Calculated properties

compound & space group & system & method & remark & result \\
\hline
HfZrPt$_2$Pd$_4$ & P4/mmm, no. 123 & +1.6% biaxial strain parallel to (110), zero out-of-plane strain & DFT-PBEsol & - & total energy per atom referenced to zero strain 11.52 meV atom⁻¹; average in-plane normal stress (+ tensile, − compressive) 7.101 GPa \\
Pb$_3$Cd$_2$Se$_5$ & R$\bar{3}$m, no. 166 & -1% [11$\bar{2}$0] uniaxial strain & SevenNet-0 (machine-learned potential) & - & total energy per atom referenced to zero strain 0.370 meV atom⁻¹; tension-positive uniaxial stress -0.439 GPa \\
Y$_4$Pt$_3$Ga & Pmm2, no. 25 & -1% biaxial strain parallel to (001) & PET-OMAD-S (machine-learned potential) & - & total energy per atom referenced to zero strain 1.585 meV atom⁻¹; average in-plane normal stress (+ tensile, − compressive) -1.183 GPa \\
isoferroplatinum (FePt$_3$) & - & -0.8% [111] uniaxial strain & MACE-MPA-0 (machine-learned potential) & not the ground state & total energy per atom referenced to zero strain 0.949 meV atom⁻¹; tension-positive uniaxial stress -2.548 GPa \\
Ta$_3$W & Immm, no. 71 & [100], [010] shear strain component = +3.6% & EAM (force field) & - & total energy per atom referenced to zero strain 7.072 meV atom⁻¹; shearing stress 3.627 GPa \\
Co$_5$Ni$_3$ & Cmmm, no. 65 & +0.75% [100] uniaxial strain & PET-OMat-S (machine-learned potential) & - & total energy per atom referenced to zero strain 0.248 meV atom⁻¹; tension-positive uniaxial stress 1.009 GPa \\
Zr3GeO8 & I-42m & -0.8% uniaxial strain along [001] & DFT-PBEsol & - & total energy per atom referenced to zero strain 0.719 meV atom⁻¹; tension-positive uniaxial stress -2.453 GPa \\
TlInCl6 & C2 & -3.6% biaxial strain in the (001) plane & rev-vdW-DF2 & - & total energy per atom referenced to zero strain 12.67 meV atom⁻¹; average in-plane normal stress (+ tensile, − compressive) -1.970 GPa \\
CuVO$_3$ & Im$\bar{3}$, no. 204 & +0.8% biaxial strain parallel to (111) & MACE-MPA-0 (machine-learned potential) & doubtful: the cells may differ in a second way, such as a distortion that only some of them made, so their differences needn't come from the stated change & total energy per atom referenced to zero strain -1.502 meV atom⁻¹; average in-plane normal stress (+ tensile, − compressive) 0.631 GPa \\
Cd$_5$Se$_4$Te & R3m, no. 160 & +0.5% biaxial strain parallel to (11$\bar{2}$0) & DFT-PBEsol & - & total energy per atom referenced to zero strain 0.226 meV atom⁻¹; average in-plane normal stress (+ tensile, − compressive) 0.365 GPa \\
HfO$_2$ & Pca2$_1$, no. 29 & -2.25% axial strain along [001] at fixed cross-section & PET-OMat-S+D3(BJ) (machine-learned potential) & - & total energy per atom referenced to zero strain 6.840 meV atom⁻¹; tension-positive uniaxial stress -8.793 GPa \\
Fe4STe3 & P4mm & +1.5% biaxial strain in the (001) plane & r2SCAN+rVV10 & doubtful & total energy per atom referenced to zero strain 1.773 meV atom⁻¹; average in-plane normal stress (+ tensile, − compressive) 0.835 GPa \\
rhombohedral Bi$_2$Se$_3$ & R$\bar{3}$m, no. 166 & +3% [1$\bar{1}$00] uniaxial strain & PET-OMat-S+D3(BJ) (machine-learned potential) & - & total energy per atom referenced to zero strain 4.285 meV atom⁻¹; tension-positive uniaxial stress 1.634 GPa \\
VAu$_2$ & Cmcm, no. 63 & -1.5% biaxial strain parallel to (001), zero out-of-plane strain & DFT-PBEsol & doubtful: the cell's symmetry or starting geometry may have kept it from a lower structure & total energy per atom referenced to zero strain 9.661 meV atom⁻¹ \\
2H-GaP & - & [1$\bar{1}$00], [11$\bar{2}$0] shear strain component = +3.38% & GFN1-xTB (tight binding) & - & total energy per atom referenced to zero strain 3.174 meV atom⁻¹; shearing stress 1.346 GPa \\
3R-MoS$_2$ & - & [11$\bar{2}$0], [0001] shear strain component = +4.5% & PET-OMat-S+D3(BJ) (machine-learned potential) & - & total energy per atom referenced to zero strain 1.467 meV atom⁻¹; shearing stress 0.594 GPa \\
Sr$_2$Au$_{10}$AlGa & P$\bar{4}$m2, no. 115 & -3% axial strain along [001] at fixed cross-section & DFT-r2SCAN & doubtful & total energy per atom referenced to zero strain 11.60 meV atom⁻¹ \\
Sc4CoCu2Ga & R-3m & -1.2% biaxial strain in the (10-10) plane & PET-OMat-S (machine-learned potential) & - & total energy per atom referenced to zero strain 2.282 meV atom⁻¹; average in-plane normal stress (+ tensile, − compressive) -1.791 GPa \\
Ta$_2$Co & I4/mcm, no. 140 & -1.5% [110] uniaxial strain & DFT-PBEsol & - & total energy per atom referenced to zero strain 2.140 meV atom⁻¹; tension-positive uniaxial stress -2.910 GPa \\
Cd$_3$HgSe$_4$ & Pm, no. 6 & -3.6% biaxial strain parallel to (100) & DFT-r2SCAN & - & total energy per atom referenced to zero strain 20.72 meV atom⁻¹; average in-plane normal stress (+ tensile, − compressive) -3.088 GPa \\
In$_6$P$_4$AsSb & P3m1, no. 156 & -1% biaxial strain parallel to (0001) & PET-MAD-S 1.6 (machine-learned potential) & - & total energy per atom referenced to zero strain 2.091 meV atom⁻¹; average in-plane normal stress (+ tensile, − compressive) -1.232 GPa \\
HfOSe & P4/nmm, no. 129 & -0.75% biaxial strain parallel to (110) & DFT-r2SCAN & - & total energy per atom referenced to zero strain 1.545 meV atom⁻¹; average in-plane normal stress (+ tensile, − compressive) -2.147 GPa \\
L12 CoPt$_3$ & - & -1% [001] uniaxial strain & PET-OMat-S (machine-learned potential) & - & total energy per atom referenced to zero strain 0.710 meV atom⁻¹; tension-positive uniaxial stress -1.551 GPa \\
Pb$_4$SnS$_3$Se$_2$ & I4/mmm, no. 139 & +3.6% biaxial strain parallel to (110) & DFT-r2SCAN & - & total energy per atom referenced to zero strain 25.96 meV atom⁻¹; average in-plane normal stress (+ tensile, − compressive) 3.600 GPa \\
AuSbO$_2$ & R$\bar{3}$m, no. 166 & -2% biaxial strain parallel to (0001) & MS1 & - & total energy per atom referenced to zero strain 4.516 meV atom⁻¹; average in-plane normal stress (+ tensile, − compressive) -1.929 GPa \\
β-BeO & - & -3% axial strain along [100] at fixed cross-section & MACE-MPA-0 (machine-learned potential) & - & total energy per atom referenced to zero strain 7.359 meV atom⁻¹; tension-positive uniaxial stress -11.19 GPa \\
RbYS$_2$ & R$\bar{3}$m, no. 166 & [11$\bar{2}$0], [0001] shear strain component = +3.6% & DFT-PBEsol & - & total energy per atom referenced to zero strain 3.033 meV atom⁻¹; shearing stress 1.020 GPa \\
InAl3S4 & P63mc & +3% biaxial strain in the (0001) plane, other dimensions held & r2SCAN+D3(BJ) & doubtful: two programs disagree under rev-vdW-DF2 & total energy per atom referenced to zero strain 16.85 meV atom⁻¹ \\
AlGa & R-3m & -1.5% biaxial strain in the (0001) plane & DFT-PBEsol & doubtful: the k-mesh, or the interpolation on it, may be too coarse & total energy per atom referenced to zero strain 3.103 meV atom⁻¹; average in-plane normal stress (+ tensile, − compressive) -1.063 GPa \\
A15 Ti3Ir & Pm-3n & +2.25% uniaxial strain along [110] & DFT-HSE06 & - & total energy per atom referenced to zero strain -6.448 meV atom⁻¹; tension-positive uniaxial stress 1.315 GPa \\
In3Ga4BSb8 & P3m1 & +2.4% uniaxial strain along [11-20], other dimensions held & DFT-r2SCAN & - & total energy per atom referenced to zero strain 4.349 meV atom⁻¹; tension-positive uniaxial stress 1.914 GPa \\
PbSnO$_3$ & R$\bar{3}$, no. 148 & +3% [1$\bar{1}$00] uniaxial strain & DFT-r2SCAN & - & total energy per atom referenced to zero strain 5.651 meV atom⁻¹; tension-positive uniaxial stress 3.486 GPa \\